DFT results

At the hybrid DFT (HSE06) level, CrSbSe (P2_13) shows a largest spin moment on one atom of 3.270 μB. At the EV93 level, HfTiFe2Ir2Ga2 (P-4m2) shows a computed band gap of 0.00 eV. According to r²SCAN+D3(BJ), Ba substituting for K (site 2 of 2) in K4Zr5O12 (P-3m1) (1 in 8) has a substitution energy of -0.65 eV. At the hybrid DFT (HSE06) level, MgGa2HfO6 (R3) shows a computed widest gap near the Fermi level of 5.432 eV and a computed gap between filled and empty levels of 5.432 eV. At the HISS level, the (100) surface of Co2Pt2Ni5 (C2/m) (10.2 Å film) shows a work function of 4.12 eV. According to rev-vdW-DF2, the TiTa4Nb5 (101) surface (P4/mmm) (9.6 Å thick) (remark: doubtful) has a density of states within about 0.2 eV of the Fermi level of 1.233 states/eV per atom. At the hybrid DFT (HSE06) level, the (100) surface of K2MgSnTe4 (I-42m) (17.1 Å film) shows an electron affinity of 4.03 eV. According to MACE-MPA-0+D3(BJ) (machine-learned potential), CsRb3Ca2H8 (Amm2) has a shear modulus (Hill average) of 13.77 GPa, a Young's modulus (Hill average) of 34.63 GPa, a highest zone-centre vibration of the computed cell of 1329 cm⁻¹, an energy of mixing from Cs2CaH4 and Rb2CaH4 in the I4/mmm structure of 2.515 meV/atom, a Poisson's ratio (Hill average) of 0.258 and a longitudinal speed of sound in a polycrystal of 3.943 km/s. At the DFT (r2SCAN) level, the (11-20) surface of Hf4SnC2Se (P-6m2) (8.4 Å film) shows a mean distance to the nearest neighbour of 2.367 Å, a distance between the film's outermost nuclei of 7.589 Å and a shortest distance between two atoms of 2.165 Å. According to DFT-LDA, RbNaMgCdBi2 (Pmm2) (remark: doubtful: it includes the strain energy of another functional's geometry) has an energy of mixing from RbNaMg2Bi2 and RbNaCd2Bi2 in the P4mm structure of -9.991 meV/atom. According to OFR2, a Zr atom occupying an Yb lattice site in YbPdPb (P-62m) (site fraction 1/9) (remark: doubtful: it includes the strain energy of another functional's geometry) has a substitution energy of 0.88 eV. At the DFT (PBEsol) level, an Al atom occupying a Fe lattice site in BaFe2C2 (I4/mmm) (site fraction 1/10) shows a density of states within about 0.4 eV of the Fermi level of 0.614 states/eV per atom. At the DFT (PBEsol) level, Pt substituting for V in ZnV2O4 (Fd-3m) (1 in 8) (remark: not the ground state) shows a lattice constant a of 8.378 Å, a mean distance from the doped site to its 6 nearest neighbours of 2.105 Å and a change in volume per atom of 1.916 %. According to DFT (PBEsol), Li2AlPt3Pd6 (C2/m) has a density of states within about 0.4 eV of the Fermi level of 0.761 states/eV per atom, a shear modulus (Hill average) of 60.77 GPa, a Young's modulus (Hill average) of 163.7 GPa, a highest zone-centre vibration of the computed cell of 369.2 cm⁻¹, an energy of mixing from LiPtPd2 and AlPtPd2 in the P4/mmm structure of 4.172 meV/atom and a Poisson's ratio (Hill average) of 0.347. According to DFT (r2SCAN), an In atom occupying an Al lattice site (site 2 of 2) in Al4Zr2C5 (R-3m) (with 25% indium) has a lattice constant a of 3.384 Å, a lattice constant c of 42.27 Å, a mean distance from the doped site to its 4 nearest neighbours of 2.272 Å and a change in volume per atom of 5.791 %. According to DFT (PBEsol), the L12 VCo3 (111) surface (10.0 Å thick) (remark: doubtful) has a work function of 5.20 eV. According to hybrid DFT (HSE06), CdZn4O5 (I-4m2) has a computed widest gap near the Fermi level of 1.904 eV and a computed gap between filled and empty levels of 1.904 eV. According to DFT (PBEsol), the (010) surface of Pb5SSe2Te2 (C2/m) (8.8 Å film) has a computed smallest direct gap of 0.996 eV. At the DFT (r2SCAN) level, Ca3Bi3As2PS3 (Cm) shows a formation energy of -1.07 eV/atom. At the rMS-RPBEl level, a neutral O interstitial in TaCuAl6 (P4/mmm) (pure-element reservoirs, 32-atom supercell) (remark: doubtful: it includes the strain energy of another functional's geometry) shows a formation energy of -2.56 eV. According to hybrid DFT (HSE06), TiPd2Zn3 (P4mm) (remark: doubtful: it includes the strain energy of another functional's geometry) has a formation energy of -0.50 eV/atom. According to HISS, YGeS (I4/mmm) has a computed band gap of 0.00 eV. At the CAM-B3LYP level, a neutral I vacancy in LiH2SeI (Pmma) (40-atom cell) (remark: doubtful) shows a computed widest gap near the Fermi level of 4.138 eV. According to DFT (PBEsol), a Hf atom occupying a Nb lattice site (site 1 of 3) in Ta5Nb3C2N2 (P3m1) (site fraction 1/12) has a density of states within about 0.4 eV of the Fermi level of 0.361 states/eV per atom. According to hybrid DFT (HSE06), K2AlF6 (P-3m1) (remark: doubtful: a missing or small moment may come from starting with too little spin, or none) has a computed band gap of 0.00 eV. According to BEEF-vdW, V5S4 (I4/m) has a density of states within about 0.4 eV of the Fermi level of 0.659 states/eV per atom. According to DFT (r2SCAN), Ni5Ga2Sb (I4/mmm) has a density of states within about 0.4 eV of the Fermi level of 0.507 states/eV per atom. According to DFT (r2SCAN), a neutral Ge antisite on the Sc site (next to 2 As, 1 Ge and 3 Te) in Sc6GeAs2Te3 (P-1) (pure-element reservoirs, 36-atom supercell) has a formation energy of 3.06 eV. At the hybrid DFT (HSE06) level, a neutral Al-site vacancy (next to 1 As and 3 Sb) in In2Al2AsSb3 (P3m1) (periodic cell with 32 atoms) shows a computed gap between filled and empty levels of 0.000 eV. According to r²SCAN+rVV10, a Mo atom occupying a Fe lattice site in ScMnFe4 (F-43m) (with 25% molybdenum) (remark: doubtful) has a density of states within about 0.4 eV of the Fermi level of 0.666 states/eV per atom, a spin polarisation near the Fermi level of -4.53 %, a net spin moment of the cell of 8.048 μB and a largest spin moment on one atom of 3.719 μB. According to hybrid DFT (HSE06), a neutral H interstitial in CdSn5Te6 (C2/m) (pure-element reservoirs, 36-atom supercell) (remark: doubtful: it includes the strain energy of another functional's geometry) has a formation energy of 1.28 eV. At the vdW-DF2 level, a neutral O interstitial in Ca4MgSe5 (R-3m) (pure-element reservoirs, 30-atom supercell) (remark: doubtful: it includes the strain energy of another functional's geometry) shows a formation energy of -1.21 eV.